Calculated properties

According to DFT (PBEsol), Mg on the Cd site (MgCd) in γ-H$_{2}$CdO$_{2}$ (site fraction 1/6) has a lattice constant a of 6.478 Å, a b lattice parameter of 9.970 Å, a c-axis length of 3.369 Å, a ⟨d$_{NN}$⟩ (dopant site, 6-fold coordination) of 2.131 Å and a volume change per atom of -3.789 %. According to DFT (PBEsol), CuZn in R$\bar{3}$m has a lattice constant a of 2.614 Å and a c-axis length of 12.51 Å.